ring fragment cyclo[CH(Si)CHCHCHCH] adsorbed on the Si-terminated Mo5Si3(110) facet by rev-vdW-DF2 (remark: some starts fell apart, so it may be short-lived) => d(Si_ads–Mo_surf), shortest 2.43 Å, nearest-neighbor distance from adsorbate Si to surface Si 2.59 Å, d(C_ads–Si_surf), shortest 1.94 Å, Si–C bond length in the adsorbate 1.95 Å, length of the longest C-C bond within the adsorbed species 1.56 Å
Al4Sb3As (P-43m), Se dopant on a Sb site (Se_Sb), atomically ordered alloy by r2SCAN+rVV10 with HSE06 band edges (remark: this method missed its lab check) => most positive stable charge 1 e, minimum stable charge q_min 0.00 e
ZrSSe (S-Zr-Se from the bottom) on SnSe2 bilayer sliding from AbC AcB to AbC BaC stacking, site order bottom to top, uppercase = anion, coherently strained layers by optB86b-vdW (remark: not checked against measurements; sensitive to the choice of valence shells) => binding energy between the layers in the AbC BaC stacking 20.83 meV/Å², sliding barrier out of AbC BaC stacking 20.53 meV per unit cell, sliding energy barrier per unit area, starting from AbC BaC stacking 1.671 meV/Å², sliding barrier out of AbC AcB stacking 7.46 meV per unit cell, peak shear stress τ_max, sliding from the AbC BaC stacking 342 MPa
amorphous In-Ga oxide (In:Ga = 1:2), Ga atom (bonded to 4 O; 3.57 Å from the defect) at an O vacancy holding one H (charge -1; as H on metal; the missing O was bonded to 2 In and 2 Ga; nearest metals In at 1.8 Å, Ga at 2.0 Å, In at 2.1 Å, Ga at 2.5 Å and Ga at 3.7 Å) by r2SCAN (remark: not checked against measurements; a learned potential made the glass; metals trap two of the electrons, and in HSE06 such forms are almost never as stable as charge +1; without the cell's charged background, about 0.2 eV higher per unit of positive charge; with the core hole its sign may differ) => initial-state Ga 1s core-level binding energy shift relative to the Ga average in the defect-free film -0.20 eV, initial-state contribution to the Ga 1s binding energy shift, referenced to the same atom with no defect present 0.01 eV
Pt(111)-(2×2)-O, with O at 0.25 ML in fcc hollows, etch step HCl(g) → Cl (on 1 Pt) + H (on 1 O) (HCl splitting its H-Cl bond, starting over Pt and O), in-plane supercell area: 1.07 nm2 by transition-state theory on RPBE//r2SCAN+rVV10 (remark: not checked against measurements; its electronic state is in doubt) => log10 of the rate per empty site in s⁻¹ for gas-phase reactant at 1 Torr crossing the barrier at 600 °C 0.8
RuSi (ruthenium monosilicide) (Pm-3m), vacancy-assisted Zn migration, occupying the Ru lattice site, associated with a missing Ru atom by r2SCAN (remark: not checked against measurements) => solute–vacancy binding energy (positive = attractive) 0.21 eV
HCO on Ru(0001) with 1.3 chd nm⁻² preadsorbed, 1.59 nm² cell, chd: 1,3-cyclohexadiene by optB88-vdW//rev-vdW-DF2 (remark: the same calculation in rev-vdW-DF2 missed its lab check on clean surfaces; an adsorbed state may be short-lived; the search may have missed a lower arrangement of the layer) => energy of formation from CH4(g), H2O(g) and H2(g) 1.07 eV
aqueous cleavage of the In-O bond of In(OH)2(H2O)-OZn(OH)(H2O)2 (a cluster model of an oxide of In, Ga, Zn or Sn, such as IGZO or ITO) by F⁻, 3 additional explicit waters, etchant concentration 1 mol/L, via initial coordination of the entering group to the metal by ωB97M-V/SMD//B3LYP-D4 (remark: this method missed its lab check; the change with temperature is unreliable; the metal has fewer neighbors than in many solids, so may react far more easily than its film; the metal may hold too few waters; ωB97M-V's barriers on metals are below measured ones; forms with a further bridge, which can be much lower, were left out) => activation free energy at 80 °C (largest rise from the reactants or any earlier minimum) 39.1 kJ mol⁻¹, log10(k_Eyring/s⁻¹) per bond at 80 °C with 1 mol/L etchant 7.1
outward diffusion of C at the Si/Ti-terminated C54-TiSi2(131) surface, axes a < b < c, 1.4 C atoms/nm², from its most stable site up to 2.15 Å deep to that on the surface by r2SCAN+rVV10 on rescaled rev-vdW-DF2 geometries (remark: not checked against measurements; a host atom moved far off its site; a lower minimum on the inner side makes the barrier from there higher; the highest saddle may be that of a move along the surface; the saddle leads to a state with a displaced host atom) => ZPE-uncorrected overall barrier 0.32 eV
a free-standing (001) film of 6 cation layers cut from polar orthorhombic (Pca21) HfO2, polar axis c, 1×2 cell, with 2 × (OH⁻ added on the positive face and H⁺ added on the negative face), doped with 2 N for O and 1 O vacancy per 52 Å² cell, dopants in the middle layers by r2SCAN+rVV10 (remark: not checked against measurements; the doped film is only metastable; includes a rearrangement of a face; sensitive to the arrangement of H; its sign can depend on which middle layer the dopants took) => dopant-induced shift in the vacuum-level step ΔE_vac (P+ surface minus P− surface) -0.31 eV
LiF(100), ligand transfer F* + NbCl5 → Cl* + NbFCl4, which hands Cl to a top Li atom (originally bonded to 5 F), in-plane supercell area: 1.18 nm2 by transition-state theory on r2SCAN+rVV10 (remark: this method missed its lab check on barriers; a higher saddle may lie on the way; a lower path may exist; the products lie above the transition state) => log10 of the rate per empty site in s⁻¹ for gas-phase reactant at 1 Torr crossing the barrier at 250 °C 3.9, log10 of the rate per empty site in s⁻¹ for gas-phase reactant at 1 Torr crossing the barrier at 350 °C 3.4, log10(k/s⁻¹) from the adsorbed state at 150 °C 2.8, log10(k/s⁻¹) from the adsorbed state at 250 °C 4.7, log10(k/s⁻¹) from the adsorbed state at 350 °C 6.0
cyclo[CH(SiCl3)CHCHCHCH](ads) → Cp(ads) + SiCl3(ads) on Si-terminated ZrSi2(021), axes c < a < b by optB88-vdW//rev-vdW-DF2 (remark: the same calculation in rev-vdW-DF2 missed its lab check) => reaction barrier measured from the adsorbed reactant 1.58 eV, transition-state energy referenced to the vapor-phase reactant 0.05 eV
Cu2Al3 (P-3m1), free-standing 0.2 nm thick (11-20) film, 1 atomic layer, 300 K, current along [0001] by r2SCAN (remark: not checked against measurements) => ballistic conductance per width G/W at -0.2 eV relative to the Fermi level 3.84 G₀/nm, ballistic conductance per width G/W at -0.1 eV relative to the Fermi level 3.79 G₀/nm, ballistic conductance per width G/W at +0.1 eV relative to the Fermi level 2.79 G₀/nm, ballistic conductance per width G/W at +0.2 eV relative to the Fermi level 2.26 G₀/nm
hafnon (hafnium silicate), defect pair of a P dopant on a Si site and a F dopant on an O site (P_Si–F_O), charge +1, spin 1/2, about Cs symmetry, nucleus: P with 3 O at 1.54 Å, part of the defect and with the most spin by DD-PBE0 on HSE06 geometries (remark: this charge is never the stable one; the isotropic part lacks core polarization) => ³¹P Fermi contact hyperfine constant 2452 MHz, b(³¹P) (A∥ = a + 2b) 176 MHz
loss of one H atom from adsorbed CH2CCHC to the Co/Si-terminated CoSi2(110) surface, leaving CH2CCC* and H* by r2SCAN+rVV10//rev-vdW-DF2 (remark: the same calculation in rev-vdW-DF2 missed its lab check) => reaction barrier measured from the adsorbed reactant 0.99 eV
fluorine-passivated Si(100)-2×1 surface with one fluorine atom on each dimer atom, etch step (*Si)2(*SiF)SnF + HF(g) → (*Si)2SnF2 + *SiHF (HF breaking the Sn-Si dimer bond; Sn in place of the reacting Si atom), lateral cell size: 1.18 nm² by rev-vdW-DF2//r2SCAN+rVV10 (remark: r2SCAN+rVV10 missed its lab check on barriers) => barrier height ΔE‡ above the adsorbed pre-reaction complex 1.36 eV
H2 adsorbed on the MeCp-precovered Ir(211) surface (2.2 MeCp/nm²), periodic surface cell of 1.82 square nanometres by optB88-vdW//rev-vdW-DF2 (remark: the same calculation in rev-vdW-DF2 missed its lab check on clean surfaces; it may split as it lands) => adsorption energy, with more negative values meaning stronger binding -0.15 eV
pristine Ni(111), ordered monolayer of the amine C12H27N (R-NH2 → RNH2*, R = dodecyl) by BEEF-vdW on rev-vdW-DF2 geometries (remark: not checked against measurements; a small difference, which magnifies errors) => reaction energy per additional molecule as coverage goes from 3.85 to 4.81 nm⁻² (negative if favourable) -2.4 eV, reaction energy per additional molecule as coverage goes from 4.81 to 5.50 nm⁻² (negative if favourable) 0.4 eV
a single Mo adatom on Co(0001) with Ag in a quarter of its top layer by transition-state theory on RPBE (remark: not checked against measurements; functionals disagree on its spin; the added element's arrangement is assumed; the prefactor is assumed, and may be tenfold off) => exchange frequency per pathway with a surface atom at 25 °C 8.6e-09 s⁻¹, exchange frequency per pathway with a surface atom at 100 °C 0.00014 s⁻¹, exchange frequency per pathway with a surface atom at 250 °C 8.3 s⁻¹, exchange frequency per pathway with a surface atom at 400 °C 3700 s⁻¹
gas-phase dissociative ionization e⁻ + Sb(SiMe3)Cl2 → Sb(SiMe3)Cl⁺ (rearranged) + Cl + 2 e⁻ by PBE0-D3(BJ)//ωB97X-D3(BJ) (remark: not checked against measurements) => 0 K thermochemical threshold energy 10.68 eV
α-cristobalite SiO2(101) with 4.9 single silanols per nm², band of the O-H stretch of hydrogen-bonded OH bonded to Si (one mode per cell) at the reacting site after the step O-Hf(C5H5)(OH)2* + H2O → O-Hf(OH)3* + CpH (earlier: HfCp(NMe2)3 binds at O-H and loses NMe2 as HNMe2, then H2O replaces the grafted group's NMe2 with OH, releasing HNMe2 (twice)), 1.6 nm² cell by r2SCAN+rVV10 (remark: not checked against measurements; the product may have lower forms) => infrared intensity I_⊥ (per cell, field perpendicular to the surface plane) 440 km/mol
Ta4N5 (I4/m), Os dopant on a Ta site (Os_Ta) by r2SCAN => q_Bader(Os) 1.09 e, local magnetic moment on Os 0 Bohr magnetons, relaxation volume ΔV_rel -0.6 Å³, minimum Os-N distance 2.15 Å, minimum Os-Ta distance 2.79 Å
hexagonal gallium nitride, defect pair of a Si dopant on a Ga site and a Ca dopant on a Ga site (Si_Ga–Ca_Ga), charge 0, C1 symmetry, local vibrational mode: the highest of 9, mainly a stretch of N-Si by r2SCAN => harm. freq. 883 cm-1, harmonic LVM frequency ω with ³⁰Si instead of ²⁸Si as the defect Si atom 876 cm-1, harmonic LVM frequency for ¹⁵N instead of ¹⁴N at one nitrogen located 1.72 Å from the defect silicon 862 cm-1
amorphous InGaZnO4 (cooled at 3 K/ps), O atom (bonded to 1 Ga and 2 Zn; 3.06 Å from the defect) at interstitial H (charge -1; as a hydroxyl; nearest metals Ga at 2.4 Å, Ga at 2.4 Å, Zn at 2.6 Å, Ga at 3.2 Å and Ga at 3.3 Å) by HSE06 on r2SCAN geometries (remark: such values missed their lab check; a learned potential made the glass; it may ionize in a larger cell; metals trap two of the electrons, and in HSE06 such forms are almost never as stable as charge +1) => nuclear quadrupole coupling constant C_Q of ¹⁷O -6.12 MHz
pristine Ag(111), ordered monolayer of the amine C18H39N (R-NH2 → RNH2*, R = octadecyl), molecules packed at 5.56 per nm², 2 to a cell by BEEF-vdW on rev-vdW-DF2 geometries (remark: not checked against measurements) => bare-substrate work function 4.65 eV
As-substituted zinc blende Al0.75Sc0.25N (4.17% of anion sites), zero external stress, random alloy modelled by one Al36Sc12N46As2 SQS by r2SCAN (remark: not checked against measurements) => lattice constant a 4.546 Å
amorphous InGaZnO_x (In/Ga/Zn molar ratio 2/1/3), O atom (of a hydroxyl; neighbours Ga at 1.91 Å (which has 4 O), Zn at 2.23 Å (5 O), In at 2.30 Å (6 O); H at 1.012 Å; 1.01 Å from the defect) at interstitial H (charge +1; as a hydroxyl; nearest metals Ga at 2.2 Å, Zn at 2.4 Å, Zn at 2.6 Å, Ga at 2.9 Å and In at 2.9 Å) by HSE06 on r2SCAN geometries (remark: such values missed their lab check; a learned potential made the glass) => nuclear quadrupole coupling constant C_Q of ¹⁷O 4.11 MHz, η_Q 0.73
Mn substituting for Mo at the coincidence interface of tetragonal MoSi2(110) with N-terminated TiN(111), solute at the most compressed of the Mo sites, 0.71 nm² of interface per solute, matching 4:9 surface unit cells, rotated 0.1°, TiN at 0.9% and 0.6% strain by r2SCAN (remark: not checked against measurements; an idealized interface, with no sites tried inside the TiN) => energy change on moving the solute from a substitutional site in bulk MoSi2 to the segregation site -1.27 eV
the gas-phase protolysis Pt(CH3)(cod)I + HI → Pt(cod)I2 + CH4, cod: 1,5-cyclooctadiene by transition-state theory with Eckart tunneling on PBE0-D3(BJ)//ωB97X-D3(BJ) (remark: the same calculation in ωB97M-V missed its lab check on rates) => log10(k_∞/cm³ molecule⁻¹ s⁻¹) at 100 °C -19.8, log10(k_∞/cm³ molecule⁻¹ s⁻¹) at 200 °C -18.7, log10(k_∞/cm³ molecule⁻¹ s⁻¹) at 300 °C -17.9, log10(k_∞/cm³ molecule⁻¹ s⁻¹) at 400 °C -17.4
Sr-doped rocksalt Zn0.67Mg0.33O with 16.7% of the cation sites substituted, zero external stress, random alloy modelled by one Zn24Mg16Sr8O48 SQS by PBEsol (remark: the same calculation in HSE06 missed its lab check) => theoretical band-gap energy (counting any defect levels) 1.81 eV
Al2SbAs (P-4m2), B on As's site, an ordered alloy by HSE06 (remark: spin-orbit coupling matters here, and is left out; may be too deep) => (0/-1) CTL above the VBM 0.26 eV, (0/-1) CTL below the CBM 1.08 eV, (-1/-2) CTL above the VBM 0.50 eV, (-1/-2) CTL below the CBM 0.84 eV
amorphous In-Zn oxide (In:Zn = 1:2), H atom (neighbours Zn at 1.63 Å (which has 3 O), Zn at 1.75 Å (3 O); nearest O at 2.62 and 2.75 Å) at an O vacancy holding one H (charge 0; as H on metal; the missing O was bonded to 1 In and 3 Zn; nearest metals Zn at 2.0 Å, Zn at 2.3 Å, Zn at 2.3 Å, In at 2.4 Å and Zn at 2.7 Å) by HSE06 on r2SCAN geometries (remark: not checked against measurements; a learned potential made the glass; it may ionize in a larger cell; this form is never the stable one in HSE06) => ¹H isotropic hyperfine parameter a 25.1 MHz, ¹H A-tensor principal value (smallest by absolute value) 21.2 MHz, principal value of A(¹H) with the second-largest magnitude 21.6 MHz, strongest principal hyperfine coupling to the hydrogen-1 nucleus 32.4 MHz